Within PBE+D4, the (11-20) rhombohedral ZnLi2 surface (R3m) (film 10.0 angstroms in thickness) is found to have an electronic density of states near the Fermi level (within about 0.2 eV) of 0.364 states/eV per atom.
the (110) tetragonal PbInTe2 surface (P4/mmm) (film 12.6 angstroms in thickness) was studied in DFT (PBE) (remark: doubtful), where its electronic density of states near the Fermi level (within about 0.2 eV) equals 0.350 states/eV per atom.
the (10-10) delta′-NbN surface (film 10.3 angstroms in thickness) was studied in DFT (PBE), where its electronic density of states near the Fermi level (within about 0.2 eV) equals 0.521 states/eV per atom.
Within PBE+D3(BJ), a sheet of monoclinic SnHfS2Te2 (Pm) (2L) is found to have an electronic density of states near the Fermi level (within about 0.2 eV) of 0.246 states/eV per atom.